We ran r²SCAN on monoclinic TiMn2As4 [C2/m] and found that its average volume per atom is 19 Å³ per atom.